First-principles data

At the DFT (LDA) level, a SrTiO3-based perovskite alloy with 1 La on the Sr sublattice and 1 Al on the Ti sublattice per 4 formula units (lowest arrangement found, (110) film clamped to the lattice of SrRuO3, space group P1, pseudocubic axes a ≤ b) (remark: the same calculation in r2SCAN+rVV10 missed its lab check; functionals disagree on how polar it is; for one orientation of the dopants; the cell is polar, so this may be a frozen ferroelectric's response; r2SCAN+rVV10 missed a lab check of how strain shifts anatase's soft mode; omits the quantum motion that keeps real SrTiO3 non-polar) shows a soft-mode frequency ωs in the a direction of 88 cm⁻¹, a frequency of the b-polarised soft phonon of 88 cm⁻¹, a frequency of the soft mode polarized along c of 153 cm⁻¹, a soft-mode dielectric strength normalised to the sum over all polar phonons (E ∥ a) of 0.29, a soft-mode fraction of the ionic dielectric constant along b of 0.13 and a soft-mode share of the c-axis lattice permittivity of 0.11. At the rev-vdW-DF2 level, loss of the cyclic CCHCHCHCH ligand from adsorbed Rh(cyclo-CCHCHCHCH) to the Rh(211) surface, leaving Rh* (remark: this method puts whole depositions too far uphill) shows a reaction energy for separately adsorbed reactants and products of 0.07 eV. At the ωB97M-V//ωB97X-D3(BJ) level, the gas-phase dissociation As(OMe)2⁺ → As(OMe) + OCH3⁺ (rearranged) (remark: not checked against measurements) shows a ΔE_diss(0 K) of 3.26 eV. According to r²SCAN+rVV10, Ge/Ti co-substituted Pca2₁ Hf0.5Zr0.5O2 (Ge on 6.25% of cation sites, Ti on 6.25% of cation sites) (cell and ions relaxed to zero stress, single Hf14Zr14Ge2Ti2O64 SQS cell) has an average low-frequency dielectric constant at constant strain of 27.9, a κ along the long axis a (static, fixed strain) of 20.8, a b-axis static k value at fixed strain of 31.2 and a static k value along the polar c axis at fixed strain of 31.8.